At the r2SCAN level, Fe5Si2Te2 (P42/m) shows a net magnetic moment μ of 0.0 μB/atom. At the r2SCAN level, tetragonal Ba4BiCaGe2 (#140) (remark: the magnetic order is undecided) shows a net magnetic moment μ of 0.1 μB/atom. According to r2SCAN, Na7Be8MnSiO4(AsO4)7 (P1) (remark: the magnetic order is undecided) has a net magnetic moment μ of 0.1 μB/atom. At the r2SCAN level, rhombohedral CsGeRhS3Se (#148) shows a net magnetic moment μ of 0.0 μB/atom.